First-principles data

perovskite SrZrO3 with 1 Y_Zr and 1 Ta_Zr substitutions in 8 formula units, lowest arrangement found, stress-free, space group P-1 / r²SCAN+rVV10 (remark: not checked against measurements) / avg. bond distance for Y: 2.213 angstrom / shortest Y bond length: 2.194 angstrom / ECN of Y: 6 / maximum displacement of yttrium atoms from their ideal sites: 0.00 angstrom / maximum displacement of oxygen atoms from their ideal sites: 0.55 angstrom